Simulation summary

Within DFT (r2SCAN), Zn2SnGeN4 [Pc] is found to have a bulk modulus of 167 GPa.

Within DFT (r2SCAN), CeCo4B4-type B4Rh4Y is found to have a bulk modulus of 243 GPa.

Within r2SCAN+rVV10, As7FeGe8Te20 [Cm] is found to have a bulk modulus of 35 GPa.

Within DFT (r2SCAN), Cr7O32Sr8W [P1] is found to have a bulk modulus of 61 GPa.

Within r2SCAN+U, F6Rb2W [I4/mmm] is found to have a bulk modulus of 18 GPa.

Within DFT (r2SCAN), NdCuSb2 [P4/nmm] is found to have a bulk modulus of 74 GPa.

Within r2SCAN+rVV10, La2ZnO4 [Cmce] is found to have a bulk modulus of 141 GPa.

hexagonal Laves phase Cr2Ta was studied in DFT (LDA), where its bulk modulus equals 275 GPa.

Within r2SCAN+U, eta-Mn3N2 is found to have a bulk modulus of 130 GPa.

Hf4N3Zn [P63/mmc] was studied in DFT (PBEsol), where its bulk modulus equals 200 GPa.

InNdNi4 [F-43m] was studied in DFT (r2SCAN), where its bulk modulus equals 138 GPa.

Within r2SCAN+rVV10, Rb2Se5 [P212121] is found to have a bulk modulus of 16 GPa.

AlCs2F4H [P4/mmm] was studied in DFT (r2SCAN), where its bulk modulus equals 26 GPa.

K2NiF4-type Ba2O4Zr was studied in DFT (r2SCAN), where its bulk modulus equals 116 GPa.

Within DFT (r2SCAN), AuCdLa [P-62m] is found to have a bulk modulus of 74 GPa.

Fe4MgNb [F-43m] was studied in DFT (r2SCAN), where its bulk modulus equals 144 GPa.

Within DFT (r2SCAN), Ag3F14Hf2 [P-1] is found to have a bulk modulus of 38 GPa.

AcOSn [P4/nmm] was studied in DFT (r2SCAN), where its bulk modulus equals 60 GPa.

Within DFT (r2SCAN), Sr7Bi3O2 [I4/mmm] is found to have a bulk modulus of 37 GPa.

Within DFT (r2SCAN), orthorhombic NaO3Ta [Pnma] is found to have a bulk modulus of 134 GPa.

Within DFT (r2SCAN), As8Co8LaPr3 [P4/mmm] is found to have a bulk modulus of 109 GPa.

F3In [Cmcm] was studied in DFT (r2SCAN), where its bulk modulus equals 22 GPa.

Na2ZrS3 [C2/m] was studied in r2SCAN+rVV10, where its bulk modulus equals 50 GPa.

Within DFT (r2SCAN), Heusler LiNi2Sn is found to have a bulk modulus of 124 GPa.